Computed values

r²SCAN run on K₂SrPa₂O₇ [I4/mmm] finished: computed least direct gap = 3.62 eV, computed band gap with spin-orbit coupling = 3.07 eV